PBEsol run on Na2BrCl (P4/mmm) finished: computed energy gap = 4.5 eV
SCAN run on δ-tungsten mononitride (11-20) surface (P-6m2, no. 187), film 8.6 angstroms in thickness finished: computed energy gap = 0.0 eV
GW (G₀W₀@PBE) run on TiNiSi (titanium nickel silicide) (F-43m, no. 216) finished: computed energy gap = 1.1 eV
PBEsol0 run on Na₄SiGeO₆ (Cm, no. 8) finished: computed energy gap = 5.6 eV
vdW-DF run on Pb₃C₂Ge (P3m1, no. 156) finished: computed energy gap = 0.0 eV
PBE run on InAlAsSb (Pm) finished: computed energy gap = 0.0 eV
HSE06@PBE run on Ge₂SiN₄ (010) surface (P2₁/m, no. 11), film 7.6 angstroms in thickness finished: computed energy gap = 2.2 eV
PBE run on CsCl-type LiPb finished: computed energy gap = 0.0 eV